Simulation summary

Task: estimate the PBE result for SrSc₂SnO₆ (R32, no. 155) (remark: doubtful).
Answer: harmonic average of the effective mass of holes over crystal directions 1.629 m₀

Q: What does WC give for rocksalt calcium sulfide (Fm3̄m, no. 225)?
A: The harmonic average of the effective mass of holes over crystal directions is 0.487 m₀.

Q: What does r2SCAN give for Na₂PdC₂ (P3̄m1, no. 164) (at 5 GPa)?
A: The harmonic average of the effective mass of holes over crystal directions is 1.649 m₀.

Q: What does PBEsol give for carbon dioxide (CO₂) (P6₂22, no. 180) (remark: doubtful)?
A: The harmonic average of the effective mass of holes over crystal directions is 1.731 m₀.